DFT (r2SCAN) gives W(Zr) Σ3 (112)/[1-10] symmetric tilt grain boundary, bcc W host with Zr at the boundary (solute on the W site 1.4 Å away from the interface plane, boundary area of 0.74 nm² per solute atom) (remark: this method missed its lab check) an energy change on moving the solute from a substitutional site in bulk W to the segregation site of -0.02 eV.